crystal, symmetry, functional, unit cell dimension a [Å], c-axis length [Å], calculated density [g/cm^3], average nearest-neighbor distance ⟨dNN⟩ [Å]
Zr₂Nb₃C₂N₃, #107, DFT-PBE, 3.191, 22.76, 7.556, 2.224